Cu2GaScS4 in I-42m, #121 | PBEsol (remark: without LO-TO splitting) | maximum zone-center phonon frequency (no LO-TO splitting) 371 cm-1
Sc2TiGeC in P4/mmm, #123 | r²SCAN (remark: without LO-TO splitting) | maximum zone-center phonon frequency (no LO-TO splitting) 611 cm-1
WRuAg2 in I-4m2, #119 | PET-OMat-S (machine-learned potential) (remark: without LO-TO splitting) | maximum zone-center phonon frequency (no LO-TO splitting) 199 cm-1
InGa4P2As3 in R3m, at 1 GPa | PET-OMAD-S (machine-learned potential) (remark: without LO-TO splitting) | maximum zone-center phonon frequency (no LO-TO splitting) 367 cm-1
W2IrPt in Cmmm, #65 | r²SCAN (remark: without LO-TO splitting) | maximum zone-center phonon frequency (no LO-TO splitting) 198 cm-1
SrScAgTe3 in Cmcm, #63 | MACE-MPA-0+D3(BJ) (machine-learned potential) (remark: without LO-TO splitting) | maximum zone-center phonon frequency (no LO-TO splitting) 195 cm-1
Ta3MoW4 in P4/mmm, #123 | PET-OMAD-S (machine-learned potential) (remark: without LO-TO splitting) | maximum zone-center phonon frequency (no LO-TO splitting) 237 cm-1
AsSeO in I4/mmm | MACE-MPA-0 (machine-learned potential) (remark: without LO-TO splitting) | maximum zone-center phonon frequency (no LO-TO splitting) 394 cm-1
rock-salt ScS in Fm-3m, +2.4% uniaxial strain along [110] | HSEsol (remark: without LO-TO splitting) | maximum zone-center phonon frequency (no LO-TO splitting) 345 cm-1
WPtCd in P4/nmm, #129 | MACE-MPA-0 (machine-learned potential) (remark: without LO-TO splitting) | maximum zone-center phonon frequency (no LO-TO splitting) 156 cm-1
RuNi2Ge3 in P4/mmm, #123 | MACE-MPA-0 (machine-learned potential) (remark: without LO-TO splitting) | maximum zone-center phonon frequency (no LO-TO splitting) 176 cm-1
Rb2ZnBr4 in I4/mmm | PBEsol (remark: without LO-TO splitting) | maximum zone-center phonon frequency (no LO-TO splitting) 160 cm-1
BaMnAs in P4/nmm, #129, in the BaMnP lattice | HSE06 (remark: doubtful; without LO-TO splitting) | maximum zone-center phonon frequency (no LO-TO splitting) 279 cm-1
KCN in Pnma, #62 | r²SCAN (remark: without LO-TO splitting) | maximum zone-center phonon frequency (no LO-TO splitting) 2142 cm-1
SnNb2O6 in C2/c, -4.5% biaxial strain in the (001) plane, other dimensions held | r²SCAN (remark: without LO-TO splitting) | maximum zone-center phonon frequency (no LO-TO splitting) 940 cm-1
Zr3N2 in R-3m, #166 | r²SCAN (remark: without LO-TO splitting) | maximum zone-center phonon frequency (no LO-TO splitting) 481 cm-1